First-principles data

| Compound | Space group | Case | Method | Remark | Result |
|---|---|---|---|---|---|
| bare Ru(0001) | - | ordered monolayer of the carboxylic acid C7HF5O2 (R-COOH → RCOO* + ½ H2, R = pentafluorophenyl), 3.17 molecules per nm², 2 per cell | rev-vdW-DF2 | this kind of calculation missed its lab check; such tilts were far too large | average angle between the molecular tails and the surface normal 5 deg |
| HfO₂ | Pca2₁ | H interstitial next to Mg on the Hf site, charge 0, spin 1/2, about C1 symmetry, nucleus: Hf with 7 O at 2.02 to 2.27 Å, 2.27 Å from the atom with the most spin | r²SCAN on HSE06 geometries | this charge is never the stable one; the electron may be partly the host's own | spin-up minus spin-down electron count in the atom's Voronoi cell -0.011 electrons |
| O diffusion along the coincidence interface between Cu (111) and the Al-terminated (0001) face of α-Al₂O₃ | - | matched at 13:4 surface cells, rotated by 13.9°, Al2O3 strained by -4.2% and -4.2% | DFT-r2SCAN | this method missed its lab check; an idealized interface; the cell's two interfaces act on each other across the thin layer | ΔE for moving the solute from its most stable bulk Cu site to the segregation site (negative = downhill) -2.83 eV |
| tetragonal rutile SnO₂ | - | Co on the Sn site, charge 0, spin 1/2, about D2h symmetry, nucleus: Co with 6 O at 1.91 to 1.93 Å, part of the defect and with the most spin | r²SCAN on HSE06 geometries | not checked against measurements | ⁵⁹Co nuclear quadrupole coupling constant -113 MHz |
| alpha-Al₂O₃ | R-3c | N on the O site next to Ge on the Al site, charge +1, spin 1/2, about C1 symmetry, nucleus: Al with 5 O at 1.82 to 1.98 Å and 1 N at 2.05 Å, 2.05 Å from the atom with the most spin | DD-PBE0 on HSE06 geometries | the sign means little, as η is near 1 | e²qQ/h of ²⁷Al -3.72 MHz |
| amorphous ternary oxide containing gallium and zinc in a mole ratio of 1 to 1 | - | Zn atom (bonded to 4 O; 2.53 Å from the defect) at an O vacancy holding one H (charge -1; as H on metal; the missing O was bonded to 2 Ga and 1 Zn; nearest metals Ga at 1.8 Å, Ga at 1.8 Å, Zn at 2.4 Å, Zn at 3.0 Å and Zn at 3.3 Å) | DFT-r2SCAN | such values missed their lab check; a learned potential made the glass; metals trap two of the electrons | C_Q (e²qQ/h) of ⁶⁷Zn -27.9 MHz; quadrupole asymmetry parameter η 0.60 |
| amorphous In-Ga oxide (In:Ga = 1:2) | - | O atom (bonded to 1 In and 2 Ga at 1.84 to 2.22 Å), defect-free, quenched sample 8 | LAK on r²SCAN geometries | such values missed their lab check; a learned potential made the glass | oxygen-17 quadrupolar coupling C_Q 4.26 MHz |
| ZnInGaO₄ | R3m | W on the In site, ordered model, charge +3 | PBEsol (partly with r²SCAN force constants) + T-matrix | not checked against measurements; the defect's scattering is probably a little low; a charged defect's resonance can depend on the cell's size; the change in the bonds probably reaches beyond the atoms calculated; the real, disordered material conducts heat much less well | f_res,min from the phonon scattering phase shifts, sharp or broad resonance 1.5 THz |
| α-cristobalite SiO2(101) with 4.9 single silanols per nm² | - | Ti atom (in C9H21O3Ti; bonded to 3 O, and to O of the surface) of the adsorbed product of the step O-SiMe3* + Ti(OiPr)4 → O-Ti(OiPr)3* + SiMe3(OiPr) (earlier: SiMe3(NMe2) binds at O-H and loses NMe2 as HNMe2), coverage 0.61 per nm² | r²SCAN ΔSCF on r²SCAN+rVV10 geometries | not checked against measurements; the product may have lower forms; less sure for a transition metal in a compound | core-level Ti 2p3/2 binding-energy shift (relative to Ti bonded to 4 O in gaseous Ti(OiPr)4) 0.92 eV; initial-state part of the Ti 2p3/2 shift (relative to Ti bonded to 4 O in gaseous Ti(OiPr)4) 1.44 eV; final-state (screening) part of the Ti 2p3/2 shift (relative to Ti bonded to 4 O in gaseous Ti(OiPr)4) -0.52 eV |
| amorphous In-Ga-Zn oxide (In:Ga:Zn = 3:1:1) | - | O atom (neighbours Zn at 2.05 Å (which has 4 O), Zn at 2.08 Å (4 O), In at 2.10 Å (5 O), In at 2.16 Å (4 O); 2.46 Å from the defect) at an O vacancy (charge +2; the missing O was bonded to 3 In and 1 Zn; nearest metals In at 2.5 Å, In at 2.6 Å, Zn at 2.7 Å, In at 2.9 Å and In at 3.4 Å) | LAK on r²SCAN geometries | such values missed their lab check; a learned potential made the glass | oxygen-17 quadrupolar coupling C_Q 2.49 MHz; quadrupole asymmetry parameter η 0.36 |
| adsorbed Pd atom on Si-terminated PdSi(100) (MnP type) | - | ideal cut | PBEsol + transition-state theory with r²SCAN vibrations | the same calculation in r2SCAN missed its lab check on pure metals' adatoms; its lowest form is Pd on Si's site plus Si adatom; a lower form of the defect may exist; may not be converged with the cell's size; another, rearranged cut of this plane is lower; this ideal face wouldn't be stable in equilibrium | log10 of the defect diffusivity along [010] in cm²/s at 300 °C -6.1; base-10 logarithm of the surface mass-transport coefficient δD in cm³ s⁻¹ in the [010] direction at 100 °C, stoichiometric material -23.9; base-10 logarithm of the surface mass-transport coefficient δD in cm³ s⁻¹ in the [010] direction at 300 °C, stoichiometric material -19.9; base-10 logarithm of the surface mass-transport coefficient δD in cm³ s⁻¹ in the [010] direction at 400 °C, stoichiometric material -18.8 |
| heavily iodine-doped β-Ga₂O₃ (C2/m) with dopants occupying 5.56% of the oxygen sites (3.2×10²¹ atoms/cm³) | - | periodic array of neutral dopants, site beside 3 Ga (1 of them tetrahedral), at the undoped r2SCAN lattice, no spin-orbit coupling | DFT-r2SCAN | not checked against measurements | ratio of free-electron concentration to dopant concentration 1 |